Calculated properties

With DD-PBE0, we obtain for interstitial O in amorphous In-Ga oxide (In:Ga = 1:5) (at a site where it rests at charge 0 as a peroxide ion, with O bonded to Ga at 1.93 Å, Ga at 2.01 Å, and O bonded to Ga at 1.94 Å, Ga at 2.18 Å) (remark: a learned potential made the glass; not checked against measurements, and a related check on crystals missed; a single hole may be bound too weakly; one site in one model) a correlation energy U including structural relaxation of -0.99 eV. Calculations on N on O's site in amorphous Ga2O3 (at an O site originally bonded to Ga at 1.85 Å, Ga at 1.85 Å, Ga at 1.96 Å) with HSE (remark: a learned potential made the glass; not checked against measurements, and a related check on crystals missed; a single hole may be bound too weakly; one site in one model) yield a correlation energy U including structural relaxation of 0.30 eV.